Simulation summary

Crystal  Symmetry  System  Functional  Remark  Maximum atom-resolved spin moment [μ_B]
α-TeO2  P41212  Br substituting for O, 1 in 16  r2SCAN  doubtful  0.160
RhCs2F4Cl2  I4/mmm  (1 0 0) facet, t_film = 10.4 Å  r²SCAN+D3(BJ)-ATM  -  0.664
Ba3IrO6  -  (010) film, about 12 Å thick (on the ordered crystal's own axes)  r2SCAN  not the ground state  1.350
Pb2TaRuO6  R-3  (11-20) surface, 5.6 Å film  PBEsol  -  0.499